DFT results

W2Mo (space group P-3m1) / DFT (PBEsol) / mean atomic volume 16 Å^3/atom